Simulation summary

crystal & space group & system & theory & remark & work function φ [eV] \\
\hline
BaMnPF & P4/nmm & (100) surface, 5.9 Å film & LDA & - & 2.40 \\
Zr$_{2}$CoNiSb$_{2}$ (110) surface & I-42d, #122 & d$_{slab}$ = 6.4 Å & r²SCAN & - & 4.01 \\
V$_{2}$Au (001) surface & C2/m, #12 & d$_{slab}$ = 17.7 Å & r²SCAN & - & 4.58 \\
UCuSb$_{2}$ (101) surface & P4/nmm, #129 & d$_{slab}$ = 7.8 Å & PBEsol & - & 4.37 \\
V$_{4}$MoMn$_{5}$ (110) surface & P4/mmm, #123 & d$_{slab}$ = 6.0 Å & r2SCAN+rVV10 & doubtful & 4.86 \\
BaNiGa$_{2}$ (11-20) surface & R-3m, #166 & d$_{slab}$ = 4.1 Å & HSE06 & - & 2.99 \\
MnB$_{4}$ & - & film with its surfaces parallel to the (010) planes, approx. thickness 11 Å, Al instead of the outermost B & HSE06 & doubtful & 3.88 \\
LaCr$_{2}$P$_{2}$ (101) surface & I4/mmm, #139 & d$_{slab}$ = 7.1 Å & r²SCAN & doubtful & 4.11 \\
Mn$_{2}$CoZn (110) surface & F-43m, #216 & d$_{slab}$ = 4.0 Å & AM05 & - & 3.68 \\
ScPt$_{2}$Zn$_{2}$Ga$_{2}$ (0001) surface & R-3m, #166 & d$_{slab}$ = 13.8 Å & r2SCAN-L & - & 3.98 \\
BaAgSi (100) surface & Immm, #71 & d$_{slab}$ = 8.9 Å & HISS & - & 3.03 \\
Ba$_{2}$ZnIn (110) surface & Fm-3m, #225 & d$_{slab}$ = 14.5 Å & r²SCAN & - & 2.61 \\
CaIrSn (10-10) surface & P-62m, #189 & d$_{slab}$ = 6.2 Å & r²SCAN & - & 3.09 \\
Pt$_{7}$Pd$_{2}$ (0001) surface & P-31m, #162 & d$_{slab}$ = 13.5 Å & HSE06 & - & 5.86 \\
Ti4RuFe3 & P4/mmm & (110) surface, 6.3 Å film & r2SCAN+rVV10 & doubtful & 4.68 \\
YPtPdIn (110) surface & F-43m, #216 & d$_{slab}$ = 4.7 Å & PBEsol & - & 3.38 \\
ZrTe$_{2}$ (010) surface & C2/m, #12 & d$_{slab}$ = 7.7 Å & vdW-DF3-opt1 & - & 5.05 \\
Fe$_{2}$Al (101) surface & I4/mmm, #139 & d$_{slab}$ = 13.6 Å & HSE06 & - & 3.71 \\
Zr$_{3}$InC (100) surface & C2/m, #12 & d$_{slab}$ = 9.7 Å & LDA & - & 4.03 \\
YMnFeGe$_{2}$ & - & film with its surfaces parallel to the (100) planes, thickness ≈ 8 Å & HSE06 & doubtful & 4.11 \\
AuZn2Ga & P4/mmm & (110) surface, 7.4 Å film & r2SCAN+SOC & doubtful & 4.46 \\
YNi$_{2}$Ge (10-10) surface & P6$_{3}$/mmc, #194 & d$_{slab}$ = 3.5 Å & HSEsol & - & 3.39 \\
YbPb3 & Pm-3m & (111) surface, 8.3 Å film & r²SCAN & - & 3.69 \\
TaRuCu2 & I4/mmm & (100) surface, 9.1 Å film & HSE06 & - & 4.42 \\
RuCuAl$_{3}$ (110) surface & I4mm, #107 & d$_{slab}$ = 4.4 Å & PBEsol & - & 4.62 \\
Au$_{6}$Cu$_{5}$In & - & film with its surfaces parallel to the (001) planes, roughly 13 Å in thickness, a {110} face of the cubic parent, outermost gold substituted with silver & WC & - & 4.63 \\
AuAg$_{8}$ (110) surface & I4/mmm, #139 & d$_{slab}$ = 6.1 Å & v2-sregTM & - & 4.34 \\
PtNi$_{2}$Cu$_{3}$ (010) surface & Cm, #8 & d$_{slab}$ = 7.8 Å & HSE03 & doubtful & 4.27 \\
TiTa2Ge6 & - & (001) film, about 14 Å thick ({0001} on the underlying hexagonal axes) & BEEF-vdW & - & 4.44 \\
ScAu2Zn & Fm-3m & (110) surface, 6.9 Å film & PBEsol & - & 4.01 \\
Ta$_{2}$CrS$_{6}$ & C2/m, #12 & two-dimensional (2D) nanosheet, 2 layers thick & r2SCAN+D3(BJ) & - & 5.34 \\
HfNbTi$_{3}$C$_{5}$ (110) surface & I4mm, #107 & d$_{slab}$ = 8.8 Å & mBEEF & - & 4.07 \\